Calculated properties

Compound & Symmetry & Method & ε$_∞$ (r2SCAN) \\
\hline
tetragonal Cu$_4$TiS$_4$ & I-42m & r2SCAN meta-GGA & 9.14 \\
cubic copper tantalum telluride & P-43m & r2SCAN meta-GGA & 8.86 \\
tetragonal Li$_4$ZnO$_3$ & I-4m2 & r2SCAN meta-GGA & 3.13 \\
anti-K2NiF4-type Sr$_4$P$_2$O & - & r2SCAN meta-GGA & 6.33 \\
K2AuNbO4 & Amm2 & r2SCAN meta-GGA & 4.85 \\
Zn2PN3 & Cmc21 & r2SCAN meta-GGA & 5.03 \\
monoclinic CsAlS$_2$ & C2/c & r2SCAN meta-GGA & 3.36 \\
monoclinic Ba$_2$ZnO$_2$Br$_2$ & C2/m & r2SCAN meta-GGA & 3.58 \\